Computed values

1. amorphous Zr69Mg31 oxide: r2SCAN+rVV10 (remark: a learned potential made the glass) harmonic heat capacity (500 K) 0.615 J/(g K), harmonic heat capacity (600 K) 0.636 J/(g K)